DFT results

With GGA-PBEsol, we obtain for Cd1 Sc2 Se1 Te3 (P1, no. 1) a calculated band gap of 1.41 eV. With TASK, we obtain for Al2 Se1 Te3 Zn1 (P1, no. 1) (uniaxial [001] strain of -1.5%) a calculated band gap of 2.89 eV. With GGA-PBEsol, we obtain for Ca1 Ge2 Sc1 (Amm2, no. 38) a Poisson's ratio (Voigt–Reuss–Hill average) of 0.224, a longitudinal wave velocity of the polycrystalline aggregate of 5.412 km/s, a polycrystalline shear wave velocity of 3.229 km/s and a θ_D from elastic constants of 385.7 K. With TASK, we obtain for SrGeF6 (strontium hexafluorogermanate) (R-3m, no. 166) an electron effective mass of 0.78 m_e. Calculations on Mo2 Nb3 Ru2 (R-3m, no. 166) with GGA-PBEsol yield an electrical resistivity at 300 K of 38.4 uOhm cm. Calculations on Sc3Pb2 (R-3m) with r²SCAN yield an atomic volume of 26.8 A^3/atom. With GGA-PBEsol, we obtain for Hf3 O8 Sr2 (C2/m, no. 12) (at 1.5 GPa) an atomic volume of 14.7 A^3/atom. With MACE-MPA-0 (machine-learned potential), we obtain for Hf4 O2 S1 Zn1 (P-6m2, no. 187) a modulus of rigidity (Hill average) of 49.33 GPa, a polycrystalline Young's modulus (Hill) of 132.9 GPa, an elastic stiffness c11 of 211.6 GPa, an elastic stiffness c12 of 123.0 GPa, an elastic stiffness c13 of 114.7 GPa and an elastic stiffness c33 of 179.5 GPa. Calculations on Br1 Cl3 Cs2 I2 Pb2 (Amm2, no. 38) with LDA yield an atomic volume of 36.6 A^3/atom. With MS-B86bl, we obtain for Ag5 Al1 (P4/mmm, no. 123) (at 3 GPa) an atomic volume of 16.4 A^3/atom. With GGA-PBEsol, we obtain for Mo1 Nb1 W4 (Amm2, no. 38) (remark: doubtful: it relaxed to a cell whose proportions differ from the given one's by over 8%) an electronic DOS in a window of about ±0.4 eV centered on the Fermi energy of 0.454 states/eV per atom. With HSEsol, we obtain for Be5 Cd1 S5 Se1 (P3m1, no. 156) an atomic volume of 16.0 A^3/atom. Calculations on Cu1 Ge1 Lu1 (P6_3/mmc, no. 194) with BEEF-vdW yield a ΔE_f of -0.58 eV atom⁻¹. Calculations on C4 Hf2 Mo1 Si1 (P3m1, no. 156) with PET-OMAD-S (machine-learned potential) yield a ΔE_f of 0.07 eV atom⁻¹. With HISS, we obtain for Co4 Ni1 Pd1 Y6 (I4/mmm, no. 139) (uniaxial strain ∥ [100]: +2.4%, transverse dimensions constant) a net magnetization of 0.22 μB/atom. With HSE, we obtain for Cu2 Hg1 S1 Se1 Si1 Te2 (Cm, no. 8) a ΔE_f of -0.33 eV atom⁻¹.